First-principles data

scalar-relativistic ωB97M-V gives an isolated Co⁰–Te⁰ atom pair (different orbitals for different spins, lowest state found) (remark: unlike r2SCAN's) a net number of unpaired spins at a separation of 1.2 Å of 1.
scalar-relativistic PBE0 gives an isolated pair of neutral Cr and Ba atoms (lowest electronic state found, spin-unrestricted) (remark: unlike r2SCAN's) a net number of unpaired spins at a separation of 1.3 Å of 2, a net number of unpaired spins at a separation of 1.4 Å of 2, a net number of unpaired spins at a separation of 1.5 Å of 2, a net number of unpaired spins at a separation of 1.6 Å of 2 and a net number of unpaired spins at a separation of 2.6 Å of 6.
scalar-relativistic CCSD(T) predicts that an isolated Al⁰–La⁰ atom pair (different orbitals for different spins, lowest state found) (remark: unlike r2SCAN's) has a net number of unpaired spins at a separation of 0.25 Å of 4, a net number of unpaired spins at a separation of 1.2 Å of 0.00 and a net number of unpaired spins at a separation of 2.4 Å of 0.00.
scalar-relativistic PBE0 predicts that an isolated S⁰–W⁰ atom pair (different orbitals for different spins, lowest state found) (remark: unlike r2SCAN's) has a net number of unpaired spins at a separation of 1.3 Å of 2, a net number of unpaired spins at a separation of 1.4 Å of 2, a net number of unpaired spins at a separation of 1.5 Å of 2, a net number of unpaired spins at a separation of 1.6 Å of 2, a net number of unpaired spins at a separation of 1.8 Å of 2 and a net number of unpaired spins at a separation of 2 Å of 2.
scalar-relativistic r2SCAN predicts that an isolated pair of neutral Zn and W atoms (lowest electronic state found, spin-unrestricted) has a net number of unpaired spins at a separation of 1.4 Å of 4, a net number of unpaired spins at a separation of 1.5 Å of 4, a net number of unpaired spins at a separation of 1.6 Å of 4, a net number of unpaired spins at a separation of 1.8 Å of 6, a net number of unpaired spins at a separation of 2 Å of 6 and a net number of unpaired spins at a separation of 2.2 Å of 6.
scalar-relativistic r2SCAN gives an isolated As⁰–Ir⁰ atom pair (different orbitals for different spins, lowest state found) a net number of unpaired spins at a separation of 0.35 Å of 2, a net number of unpaired spins at a separation of 0.4 Å of 2, a net number of unpaired spins at a separation of 0.45 Å of 2, a net number of unpaired spins at a separation of 0.5 Å of 2, a net number of unpaired spins at a separation of 0.6 Å of 2 and a net number of unpaired spins at a separation of 0.7 Å of 2.
scalar-relativistic Hartree-Fock predicts that an isolated Ca⁰–Co⁰ atom pair (different orbitals for different spins, lowest state found) (remark: unlike r2SCAN's) has a net number of unpaired spins at a separation of 0.35 Å of 3, a net number of unpaired spins at a separation of 1.6 Å of 3, a net number of unpaired spins at a separation of 1.8 Å of 3 and a net number of unpaired spins at a separation of 2 Å of 3.
scalar-relativistic MP2 gives an isolated Br⁰–Mo⁰ atom pair (different orbitals for different spins, lowest state found) (remark: unlike r2SCAN's) a net number of unpaired spins at a separation of 1 Å of 1, a net number of unpaired spins at a separation of 1.5 Å of 1 and a net number of unpaired spins at a separation of 1.6 Å of 3.
scalar-relativistic Hartree-Fock predicts that an isolated pair of neutral Be and La atoms (lowest electronic state found, spin-unrestricted) (remark: unlike r2SCAN's) has a net number of unpaired spins at a separation of 0.5 Å of 3, a net number of unpaired spins at a separation of 0.6 Å of 3, a net number of unpaired spins at a separation of 1.8 Å of 5 and a net number of unpaired spins at a separation of 2 Å of 5.
scalar-relativistic MP2 predicts that an isolated W⁰–Pb⁰ atom pair (different orbitals for different spins, lowest state found) (remark: less sure, as one determinant describes the pair poorly; unlike r2SCAN's) has a net number of unpaired spins at a separation of 2 Å of 2.
scalar-relativistic Hartree-Fock gives an isolated Kr⁰–W⁰ atom pair (different orbitals for different spins, lowest state found) (remark: unlike r2SCAN's) a net number of unpaired spins at a separation of 1.3 Å of 4 and a net number of unpaired spins at a separation of 2 Å of 6.
scalar-relativistic r2SCAN gives an isolated Al⁰–Se⁰ atom pair (different orbitals for different spins, lowest state found) a net number of unpaired spins at a separation of 1.2 Å of 1, a net number of unpaired spins at a separation of 1.3 Å of 1, a net number of unpaired spins at a separation of 1.4 Å of 1, a net number of unpaired spins at a separation of 1.5 Å of 1, a net number of unpaired spins at a separation of 1.6 Å of 1 and a net number of unpaired spins at a separation of 1.8 Å of 1.
scalar-relativistic PBE0 predicts that an isolated Cu⁰–Pb⁰ atom pair (different orbitals for different spins, lowest state found) (remark: unlike r2SCAN's) has a net number of unpaired spins at a separation of 1.6 Å of 3.
scalar-relativistic PBE0 gives an isolated pair of neutral P and Cs atoms (lowest electronic state found, spin-unrestricted) (remark: unlike r2SCAN's) a net number of unpaired spins at a separation of 1 Å of 0.00.
scalar-relativistic Hartree-Fock predicts that an isolated Ga⁰–As⁰ atom pair (different orbitals for different spins, lowest state found) (remark: unlike r2SCAN's) has a net number of unpaired spins at a separation of 1.8 Å of 2.
scalar-relativistic ωB97M-V predicts that an isolated Br⁰–Os⁰ atom pair (different orbitals for different spins, lowest state found) (remark: unlike r2SCAN's) has a net number of unpaired spins at a separation of 1.5 Å of 1.
scalar-relativistic r2SCAN gives an isolated Mn⁰–As⁰ atom pair (different orbitals for different spins, lowest state found) (remark: spin-contaminated, so the true ground state's may differ) a net number of unpaired spins at a separation of 1.1 Å of 0.00, a net number of unpaired spins at a separation of 1.8 Å of 4, a net number of unpaired spins at a separation of 2 Å of 4 and a net number of unpaired spins at a separation of 2.2 Å of 4.
scalar-relativistic r2SCAN gives an isolated Ba⁰–Os⁰ atom pair (different orbitals for different spins, lowest state found) (remark: spin-contaminated, so the true ground state's may differ) a net number of unpaired spins at a separation of 0.8 Å of 0.00.
scalar-relativistic r2SCAN gives an isolated Si⁰–Sc⁰ atom pair (different orbitals for different spins, lowest state found) a net number of unpaired spins at a separation of 1 Å of 1, a net number of unpaired spins at a separation of 1.1 Å of 1, a net number of unpaired spins at a separation of 1.2 Å of 1, a net number of unpaired spins at a separation of 1.3 Å of 1, a net number of unpaired spins at a separation of 1.4 Å of 1 and a net number of unpaired spins at a separation of 1.5 Å of 1.
scalar-relativistic r2SCAN predicts that an isolated pair of neutral Cr and Ta atoms (lowest electronic state found, spin-unrestricted) has a net number of unpaired spins at a separation of 0.7 Å of 1, a net number of unpaired spins at a separation of 0.8 Å of 1, a net number of unpaired spins at a separation of 0.9 Å of 1, a net number of unpaired spins at a separation of 1 Å of 1, a net number of unpaired spins at a separation of 1.1 Å of 1 and a net number of unpaired spins at a separation of 1.2 Å of 1.
scalar-relativistic ωB97M-V gives an isolated Ge⁰–Pb⁰ atom pair (different orbitals for different spins, lowest state found) (remark: unlike r2SCAN's) a net number of unpaired spins at a separation of 0.4 Å of 2 and a net number of unpaired spins at a separation of 0.45 Å of 2.
scalar-relativistic CCSD(T) gives an isolated C⁰–Ge⁰ atom pair (different orbitals for different spins, lowest state found) (remark: unlike r2SCAN's) a net number of unpaired spins at a separation of 1.5 Å of 0.00.
scalar-relativistic Hartree-Fock gives an isolated C⁰–Sn⁰ atom pair (different orbitals for different spins, lowest state found) (remark: unlike r2SCAN's) a net number of unpaired spins at a separation of 1.5 Å of 2.
scalar-relativistic r2SCAN gives an isolated pair of neutral Be and Ba atoms (lowest electronic state found, spin-unrestricted) (remark: spin-contaminated, so the true ground state's may differ) a net number of unpaired spins at a separation of 0.5 Å of 2, a net number of unpaired spins at a separation of 1.5 Å of 2 and a net number of unpaired spins at a separation of 1.6 Å of 2.
scalar-relativistic r2SCAN gives an isolated pair of neutral F and Ta atoms (lowest electronic state found, spin-unrestricted) (remark: spin-contaminated, so the true ground state's may differ) a net number of unpaired spins at a separation of 0.9 Å of 0.00, a net number of unpaired spins at a separation of 1 Å of 0.00, a net number of unpaired spins at a separation of 1.1 Å of 0.00, a net number of unpaired spins at a separation of 1.2 Å of 0.00, a net number of unpaired spins at a separation of 1.3 Å of 0.00 and a net number of unpaired spins at a separation of 1.4 Å of 0.00.
scalar-relativistic r2SCAN gives an isolated Ca⁰–Bi⁰ atom pair (different orbitals for different spins, lowest state found) a net number of unpaired spins at a separation of 2.2 Å of 1, a net number of unpaired spins at a separation of 2.4 Å of 1 and a net number of unpaired spins at a separation of 2.6 Å of 1.
scalar-relativistic r2SCAN predicts that an isolated Cr⁰–Fe⁰ atom pair (different orbitals for different spins, lowest state found) (remark: spin-contaminated, so the true ground state's may differ) has a net number of unpaired spins at a separation of 0.25 Å of 0.00, a net number of unpaired spins at a separation of 0.3 Å of 0.00, a net number of unpaired spins at a separation of 1.6 Å of 2, a net number of unpaired spins at a separation of 1.8 Å of 2 and a net number of unpaired spins at a separation of 2 Å of 2.
scalar-relativistic r2SCAN predicts that an isolated Be⁰–Br⁰ atom pair (different orbitals for different spins, lowest state found) has a net number of unpaired spins at a separation of 1.4 Å of 1, a net number of unpaired spins at a separation of 1.5 Å of 1 and a net number of unpaired spins at a separation of 1.6 Å of 1.
scalar-relativistic r2SCAN predicts that an isolated P⁰–La⁰ atom pair (different orbitals for different spins, lowest state found) has a net number of unpaired spins at a separation of 0.25 Å of 4, a net number of unpaired spins at a separation of 0.35 Å of 0.00, a net number of unpaired spins at a separation of 0.4 Å of 0.00, a net number of unpaired spins at a separation of 0.45 Å of 0.00, a net number of unpaired spins at a separation of 0.5 Å of 2 and a net number of unpaired spins at a separation of 0.6 Å of 2.
scalar-relativistic r2SCAN gives an isolated Sc⁰–Cu⁰ atom pair (different orbitals for different spins, lowest state found) a net number of unpaired spins at a separation of 0.6 Å of 2, a net number of unpaired spins at a separation of 0.7 Å of 2, a net number of unpaired spins at a separation of 0.8 Å of 2, a net number of unpaired spins at a separation of 0.9 Å of 2, a net number of unpaired spins at a separation of 1 Å of 2 and a net number of unpaired spins at a separation of 1.1 Å of 2.
scalar-relativistic LDA gives an isolated Ar⁰–Y⁰ atom pair (different orbitals for different spins, lowest state found) (remark: unlike r2SCAN's) a net number of unpaired spins at a separation of 1 Å of 1.
scalar-relativistic r2SCAN gives an isolated O⁰–Tl⁰ atom pair (different orbitals for different spins, lowest state found) a net number of unpaired spins at a separation of 1.1 Å of 1, a net number of unpaired spins at a separation of 1.2 Å of 1, a net number of unpaired spins at a separation of 1.3 Å of 1, a net number of unpaired spins at a separation of 1.4 Å of 1, a net number of unpaired spins at a separation of 1.5 Å of 1 and a net number of unpaired spins at a separation of 1.6 Å of 1.